compound	space group	method	enthalpy of formation [eV/atom]
TiSi₃Se₄S₄	P-4, no. 81	vdW-DF-cx	-0.61
CdRbAs₃O₆	P3, no. 143	r²SCAN	-1.36
rammelsbergite (NiAs₂)	Pnnm, no. 58	PBEsol	-0.30
Cr₃O₅	C2/c, no. 15	r²SCAN+U	-2.25